crystal & case & theory & remark & bulk modulus (Voigt–Reuss–Hill average) [GPa] & G_VRH [GPa] \\
\hline
Hf0.5Zr0.5O2:Mn (Pca2₁, 9.38% cation-site substitution, 4.69% of O sites vacant for charge balance) & stress-free, one quasi-random Zr15Hf14Mn3O61 cell & PBEsol & not checked against measurements & 189 & 81 \\
polar orthorhombic (Pca21) ZrO2 with Sc on 6.25% of the cation sites and Ta on 6.25% of the cation sites & stress-free, one quasi-random Zr28Sc2Ta2O64 cell & HSE06 & not checked against measurements & 203 & 108 \\
ZrO2:Gd (Pca2₁, 6.25% cation-site substitution, 1.56% of O sites vacant for charge balance) & stress-free, one quasi-random Zr30Gd2O63 cell & HSE06 & not checked against measurements & 207 & 98 \\
Hf0.5Zr0.5O2:Zn (Pca2₁, 9.38% cation-site substitution, 4.69% of O sites vacant for charge balance) & stress-free, one quasi-random Zr15Hf14Zn3O61 cell & r²SCAN & not checked against measurements & 191 & 85 \\
polar orthorhombic (Pca21) HfO2 with Ce on 25% of the cation sites & stress-free, one quasi-random Hf24Ce8O64 cell & r2SCAN+rVV10 & not checked against measurements & 218 & 97 \\
Hf0.5Zr0.5O2:Ba (Pca2₁, 6.25% cation-site substitution, 3.12% of O sites vacant for charge balance) & stress-free, one quasi-random Hf15Zr15Ba2O62 cell & r²SCAN & not checked against measurements & 180 & 95 \\
charge-compensated Al/Ge co-doped polar orthorhombic HfO2 (Pca2_1) with Al on 12.5% and Ge on 6.25% of cation sites and vacancies on 3.12% of O sites & stress-free, one quasi-random Hf26Al4Ge2O62 cell & LDA & not checked against measurements; the polar phase is strongly distorted; uncertain, as one strain is very soft & 204 & 76 \\
dual cation-doped m-Hf0.5Zr0.5O2 (P21/c) with Y on 3.12% and Sc on 3.12% of cation sites and charge-compensating vacancies on 1.56% of O sites & stress-free, one quasi-random Hf15Zr15YScO63 cell & r2SCAN+rVV10 & not checked against measurements & 179 & 96 \\
O-deficient orthorhombic Pca2_1 ZrO2 with uncompensated vacancies on 4.69% of the O sites & stress-free, Zr32O61 cell & HSE06 & not checked against measurements & 198 & 105 \\
t-HfO2 (space group P42/nmc) with uncompensated vacancies on 6.25% of the O sublattice & stress-free, Hf32O60 cell & r2SCAN+rVV10 & not checked against measurements; the tetragonal cell is distorted, and is tetragonal only on average & 193 & 51 \\
tetragonal (P42/nmc) ZrO2 with Si on 12.5% of the cation sites, with the dopants filling adjacent cation planes in turn, normal to the polar phase's a axis & stress-free, Zr28Si4O64 cell & r2SCAN+rVV10 & not checked against measurements; the tetragonal cell is distorted, and is tetragonal only on average & 186 & 73 \\
Hf0.5Zr0.5O2:Yb (Pca2₁, 12.5% cation-site substitution, 3.12% of O sites vacant for charge balance) & stress-free, one quasi-random Hf14Zr14Yb4O62 cell & r2SCAN+rVV10 & not checked against measurements & 213 & 92 \\
polar orthorhombic (Pca21) HfO2 with Ta on 6.25% of the cation sites and N on 3.12% of the anion sites & stress-free, one quasi-random Hf30Ta2O62N2 cell & PBEsol & not checked against measurements & 221 & 114 \\
HfO2:Nd (Pca2₁, 6.25% cation-site substitution, 1.56% of O sites vacant for charge balance) & stress-free, one quasi-random Hf30Nd2O63 cell & HSE06 & not checked against measurements & 204 & 105 \\
polar orthorhombic (Pca21) ZrO2 with La on 6.25% of the cation sites and compensating vacancies on 1.56% of the O sites, with the dopants filling adjacent cation planes in turn, normal to the polar phase's c axis & stress-free, Zr30La2O63 cell & LDA & not checked against measurements & 203 & 97 \\
dual cation-doped m-ZrO2 (P21/c) with Y on 6.25% and Ti on 3.12% of cation sites and charge-compensating vacancies on 1.56% of O sites & stress-free, one quasi-random Zr29Y2TiO63 cell & r2SCAN+rVV10 & not checked against measurements & 173 & 88 \\
vacancy-compensated monoclinic P21/c ZrO2 (6.25 cation% Y, 1.56% of O sites vacant) with the dopants in successively filled adjacent cation layers perpendicular to [010] of the polar phase & stress-free, Zr30Y2O63 cell & r2SCAN+rVV10 & not checked against measurements & 169 & 88 \\
12.5% Ce-substituted polar orthorhombic ZrO2 (space group Pca21), clustered dopant configuration & stress-free, Zr28Ce4O64 cell & r2SCAN+rVV10 & not checked against measurements & 207 & 99 \\
polar orthorhombic (Pca21) Hf0.5Zr0.5O2 with Ge on 6.25% of the cation sites and uncompensated vacancies on 3.12% of the O sites & stress-free, one quasi-random Hf15Zr15Ge2O62 cell & r2SCAN+rVV10 & not checked against measurements & 164 & 99 \\
Hf0.5Zr0.5O2:Fe (Pca2₁, 12.5% cation-site substitution, 3.12% of O sites vacant for charge balance) & stress-free, one quasi-random Hf14Zr14Fe4O62 cell & HSE06 & not checked against measurements & 180 & 84 \\
polar orthorhombic (Pca21) Hf0.5Zr0.5O2 with Bi on 18.8% of the cation sites and compensating vacancies on 4.69% of the O sites & stress-free, one quasi-random Hf13Zr13Bi6O61 cell & HSE06 & not checked against measurements; uncertain, as one strain is very soft & 176 & 74 \\
polar orthorhombic (Pca21) HfO2 with Si on 6.25% of the cation sites & stress-free, one quasi-random Hf30Si2O64 cell & LDA & not checked against measurements; uncertain, as one strain is very soft & 213 & 97 \\
tetragonal P42/nmc ZrO2 with Nb substituting 6.25% of the cation sites and N substituting 3.12% of the anion sites & stress-free, one quasi-random Zr30Nb2O62N2 cell & r2SCAN+rVV10 & not checked against measurements & 180 & 66 \\
monoclinic P21/c Hf0.5Zr0.5O2 with 9.38% anion-site N doping and 4.69% of O sites vacant for charge compensation & stress-free, one quasi-random Hf16Zr16O55N6 cell & r2SCAN+rVV10 & not checked against measurements & 209 & 93 \\
monoclinic (P21/c) ZrO2 with Ge on 6.25% of the cation sites and uncompensated vacancies on 1.56% of the O sites & stress-free, one quasi-random Zr30Ge2O63 cell & r2SCAN+rVV10 & not checked against measurements & 173 & 84 \\
polar orthorhombic (Pca21) ZrO2 with Ge on 6.25% of the cation sites and uncompensated vacancies on 3.12% of the O sites & stress-free, one quasi-random Zr30Ge2O62 cell & r2SCAN+rVV10 & not checked against measurements & 168 & 94 \\
polar orthorhombic (Pca21) ZrO2 with Dy on 18.8% of the cation sites and compensating vacancies on 4.69% of the O sites & stress-free, one quasi-random Zr26Dy6O61 cell & r2SCAN+rVV10 & not checked against measurements; the polar phase is strongly distorted; a more distorted form of the stress-free polar phase is lower & 197 & 81 \\
HfO2:Gd (Pca2₁, 12.5% cation-site substitution, 3.12% of O sites vacant for charge balance) & stress-free, one quasi-random Hf28Gd4O62 cell & r2SCAN+rVV10 & not checked against measurements & 209 & 92 \\
t-phase ZrO2 (P42/nmc) with 6.25% Sb (cation-site basis) and 1.56% compensating O vacancies (O-site basis) & stress-free, one quasi-random Zr30Sb2O63 cell & r2SCAN+rVV10 & not checked against measurements; the tetragonal cell is distorted, and is tetragonal only on average & 176 & 64 \\
ZrO2 in the polar orthorhombic Pca2_1 structure doped with Sn at 3.12% of cation sites and containing uncompensated O vacancies at 1.56% of O sites & stress-free, one quasi-random Zr31SnO63 cell & r²SCAN & not checked against measurements & 192 & 100 \\
polar orthorhombic (Pca21) HfO2 with Al on 12.5% of the cation sites and Nb on 12.5% of the cation sites & stress-free, one quasi-random Hf24Al4Nb4O64 cell & PBEsol & not checked against measurements; uncertain, as one strain is very soft & 133 & 77 \\
polar orthorhombic (Pca21) ZrO2 with Sc on 12.5% of the cation sites and F on 6.25% of the anion sites & stress-free, one quasi-random Zr28Sc4O60F4 cell & r²SCAN & not checked against measurements & 198 & 101 \\